First-principles data

* orthorhombic Hf2MoN3 (hafnium molybdenum nitride) (space group Immm, #71): LDA average DOS within approximately ±0.2 eV of the Fermi level 0.365 states/eV per atom
* hcp Li, [11-20], [1-100] shear strain component = +5.4%: PBE average DOS within approximately ±0.2 eV of the Fermi level 0.487 states/eV per atom, average Fermi velocity 7.628 10⁵ m/s, E(ε) − E(0) 1.512 meV atom⁻¹, shearing stress (τ) 0.401 GPa
* hexagonal NbReS4 (niobium rhenium sulfide) (space group P-6m2, #187): PBE average DOS within approximately ±0.2 eV of the Fermi level 0.730 states/eV per atom
* orthorhombic Mn2NF2Cl (space group Pmmm, #47): PBEsol (remark: not the ground state) average DOS within approximately ±0.2 eV of the Fermi level 0.534 states/eV per atom, spin polarization near EF 40.79 %, largest atomic spin magnetic moment 3.076 μ_B
* YZrCl2 (yttrium zirconium chloride), two-dimensional (2D) nanosheet, biaxial strain ε∥ = +2.4%: PBE average DOS within approximately ±0.2 eV of the Fermi level 0.902 states/eV per atom, E(ε) − E(0) 9.816 meV atom⁻¹, mean in-plane stress (σxx + σyy)/2 (negative in compression) 2.277 N/m
* ThCr2Si2-type BaRh2As2 (space group I4/mmm): PW91 average DOS within approximately ±0.2 eV of the Fermi level 0.740 states/eV per atom
* CuNiBr4 (copper nickel bromide), two-dimensional (2D) nanosheet: vdW-DF-cx average DOS within approximately ±0.2 eV of the Fermi level 0.808 states/eV per atom, spin polarization near EF -32.20 %, largest atomic spin magnetic moment 1.329 μ_B
* monoclinic VPtTe4 (vanadium platinum telluride) (space group P2/m, #10), (001) in-plane biaxial strain of +2%: LDA average DOS within approximately ±0.2 eV of the Fermi level 0.694 states/eV per atom, spin polarization near EF 54.73 %, largest atomic spin magnetic moment 1.640 μ_B
* RuPd2Ni3Si3 (space group Amm2), +3% biaxial strain in the (001) plane, other dimensions held: revPBE average DOS within approximately ±0.2 eV of the Fermi level 0.577 states/eV per atom, E(ε) − E(0) 29.09 meV atom⁻¹, mean in-plane stress (negative in compression) 10.95 GPa
* trigonal SiGe2C (space group P3m1, #156): r2SCAN+rVV10 average DOS within approximately ±0.2 eV of the Fermi level 0.393 states/eV per atom, average Fermi velocity 7.842 10⁵ m/s
* trigonal NaVS2 (sodium vanadium sulfide) (space group P-3m1, #164): PBE average DOS within approximately ±0.2 eV of the Fermi level 1.077 states/eV per atom, average Fermi velocity 0.782 10⁵ m/s, spin polarization near EF 100 %, largest atomic spin magnetic moment 1.786 μ_B
* Ti2SiGe (space group Pmmm), +1% biaxial strain in the (001) plane: PBEsol average DOS within approximately ±0.2 eV of the Fermi level 0.606 states/eV per atom
* cubic ZnPt intermetallic (space group Pm-3m, #221): r2SCAN+rVV10 average DOS within approximately ±0.2 eV of the Fermi level 0.435 states/eV per atom
* rhombohedral AuGaSSe (space group R3m, #160): optB88-vdW average DOS within approximately ±0.2 eV of the Fermi level 0.725 states/eV per atom, average Fermi velocity 3.797 10⁵ m/s
* rock-salt YBi (space group Fm-3m): PBE average DOS within approximately ±0.2 eV of the Fermi level 0.152 states/eV per atom, average Fermi velocity 7.429 10⁵ m/s, Voigt–Reuss–Hill shear modulus 30.60 GPa, Hill-averaged Young's modulus 77.19 GPa, elastic tensor component C11 129.5 GPa, elastic tensor component C12 16.03 GPa
* rhombohedral Ba2N (barium nitride) (space group R-3m, #166): TPSS average DOS within approximately ±0.2 eV of the Fermi level 0.634 states/eV per atom, average Fermi velocity 2.796 10⁵ m/s